First-principles data

When C6H8N2O2 [P21/c] (at 8 GPa) is calculated with r2SCAN+D3(BJ) (remark: without LO-TO splitting), the highest-frequency Γ mode without LO–TO splitting is 3248 cm-1.

When VPtS₂Se₂ [Pm, no. 6] is calculated with vdW-DF-cx, the magnetic moment per atom is 0.2 μB/atom.

We ran HSE12s on MgLa₃N [Pmmm, no. 47] ((010)-plane biaxial strain: -2%) and found that its density of states within about 0.2 eV of the Fermi energy is 0.883 states/eV per atom, its E_strain is 5.314 meV/atom and its avg. in-plane stress (+ = tension) is -1.460 GPa.

We ran DFT-HSE06 on ZrNbSi₂Bi₂ [P4mm, no. 99] (+1.2% uniaxial strain parallel to [001]) (remark: doubtful) and found that its density of states within about 0.2 eV of the Fermi energy is 0.232 states/eV per atom.

When Sn₄PbMgSe₆ [C2/m, no. 12] is calculated with MACE-MPA-0 (machine-learned potential), the G_H is 17.67 GPa, the aggregate Young's modulus Y (VRH) is 46.02 GPa, the VRH Poisson's ratio is 0.302, the v_L (polycrystal) is 3.227 km s⁻¹, the polycrystalline transverse sound velocity is 1.719 km s⁻¹ and the Θ_D (elastic) is 189.9 K.

When ReMo₂PtTe₈ [P2/m, no. 10] is calculated with r2SCAN+rVV10, the calculated band gap is 0.0 eV.

We ran rev-vdW-DF2 on B2 PtZr and found that its density of states within about 0.2 eV of the Fermi energy is 1.038 states/eV per atom and its average band velocity magnitude at E_F is 5.507 10⁵ m/s.

When Sr2InBiO2Te3 [Cm] is calculated with DFT-r2SCAN, the cell volume per atom is 28 Å³ per atom.

When AgCNSe [Pnnm, no. 58] is calculated with HSE12, the calculated minimum direct band gap is 3.471 eV.

We ran r2SCAN+SOC on Ti₆IrBi [Pm-3, no. 200] (under an applied pressure of 1.5 GPa) and found that its density of states within about 0.2 eV of the Fermi energy is 0.992 states/eV per atom.

When VRuFePt [Pmmm] is calculated with PBEsol+SOC (remark: doubtful), the density of states within about 0.2 eV of the Fermi energy is 0.893 states/eV per atom, the largest local magnetic moment (spin contribution) is 2.304 μ_B and the magnitude of the largest atomic orbital magnetic moment is 0.052 μ_B.

When NaCl-type HgS is calculated with DFT-r2SCAN, the D_calc is 9.190 g cm⁻³, the nearest-neighbor distance averaged over all atoms is 2.760 angstrom, the a-axis lattice constant is 5.520 angstrom and the mean distance between the mercury site and the 6 closest atoms is 2.760 angstrom. Measurements on HgS (phase not stated) find a density of 7.73 g/cm³.

When Rb₄PtAs₂ [R-3m, no. 166] is calculated with PET-OMat-S (machine-learned potential), the G_H is 6.08 GPa, the aggregate Young's modulus Y (VRH) is 15.90 GPa, the elastic constant C11 is 23.50 GPa, the elastic constant C12 is 10.46 GPa, the elastic constant C13 is 7.43 GPa and the elastic constant C33 is 26.88 GPa.

We ran PET-OMat-S (machine-learned potential) on TaCu₃ [P-6m2, no. 187] and found that its bulk modulus B is 133 GPa.

When PtZnPb₂O₆ [R3, no. 146] (R3 site ordering, fraction of unlike pairs = 40%) is calculated with DFT-HSE06, the calculated band gap is 2.0 eV.

We ran DFT-PBEsol on KCd₂InS₄ [I-42m, no. 121] and found that its lowest ω_opt(Γ) (< 0 if imaginary) is 55.65 cm-1.

When B₄NAsSb₂ [P3m1, no. 156] is calculated with DFT-r2SCAN, the formation energy from the elements is 0.5 eV/atom.

We ran DFT-PBEsol on Al₂AgAuO₄ [P-6m2, no. 187] and found that its formation energy from the elements is -2.0 eV/atom.

We ran EAM (force field) on TiWMoCo [Imm2, no. 44] (uniaxial ε_[010] = +1%, ε_⊥ = 0) and found that its E_strain is 1.480 meV/atom and its σ_uniaxial (tensile > 0) is 3.079 GPa.

We ran DFT-PBEsol on Nb₃Zn₂ [I4/mmm, no. 139] and found that its cell volume per atom is 16 Å³ per atom.

We ran DFT (LDA) on K₂Cd [P6/mmm, no. 191] and found that its elastic constant C13 is 3.64 GPa, its elastic constant C33 is 18.40 GPa, its elastic constant C44 is 1.38 GPa, its VRH Poisson's ratio is 0.394, its v_L (polycrystal) is 2.051 km s⁻¹ and its polycrystalline transverse sound velocity is 0.859 km s⁻¹.

We ran PET-OMat-S (machine-learned potential) on Ta4VW [Pmma] and found that its bulk modulus B is 195 GPa.

When Mn₂PdNiSb₂ [R3m, no. 160] ((0001)-plane biaxial strain: +2%) is calculated with DFT-r2SCAN, the magnetic moment per atom is 1.4 μB/atom.

When Na₃RhO₄ [I4/mmm, no. 139] is calculated with DFT-PBEsol, the density of states within about 0.2 eV of the Fermi energy is 0.568 states/eV per atom, the DOS spin polarization near E_F is 93.61 % and the largest local magnetic moment (spin contribution) is 0.756 μ_B.

When ZrPdNiAl [P-6m2] is calculated with PET-OMat-S (machine-learned potential), the bulk modulus B is 146 GPa.

We ran DFT-r2SCAN on MgY₂S₃ [P-3m1, no. 164] and found that its density of states within about 0.2 eV of the Fermi energy is 0.276 states/eV per atom, its G_H is 48.30 GPa, its aggregate Young's modulus Y (VRH) is 122.4 GPa, its elastic constant C11 is 143.0 GPa, its elastic constant C12 is 49.90 GPa and its elastic constant C13 is 65.75 GPa.

When Co₂AgCu₂In [P-6m2, no. 187] is calculated with optB88-vdW (remark: doubtful: it includes the strain energy of another functional's geometry), the formation energy from the elements is 0.4 eV/atom.

When C₁₈H₁₄O₂S₂ [P-1, no. 2] is calculated with rVV10 (remark: doubtful), the orientationally averaged effective hole mass (harmonic average) is 1.478 m_0.

When FePt₆Ag [P4/mmm, no. 123] is calculated with MACE-MPA-0 (machine-learned potential), the G_H is 72.21 GPa, the aggregate Young's modulus Y (VRH) is 194.7 GPa, the elastic constant C11 is 275.9 GPa, the elastic constant C12 is 179.5 GPa, the elastic constant C13 is 181.7 GPa and the elastic constant C33 is 283.7 GPa.

We ran mBEEF on 1T-NbSe₂ [P-3m1, no. 164] (+1.2% uniaxial strain parallel to [11-20]) and found that its density of states within about 0.2 eV of the Fermi energy is 0.612 states/eV per atom and its average band velocity magnitude at E_F is 4.444 10⁵ m/s.

We ran DFT (LDA) on RbCoF3 [P4/mmm] and found that its density of states within about 0.4 eV of the Fermi energy is 0.719 states/eV per atom and its largest local magnetic moment (spin contribution) is 2.560 μ_B. Experiment gives RbCoF3 (phase not stated) an ordered moment of 3 μB (for Co, 4.2 K).

We ran DFT-r2SCAN on ScCr₂B₆ [P6/mmm, no. 191] and found that its formation energy from the elements is -0.5 eV/atom.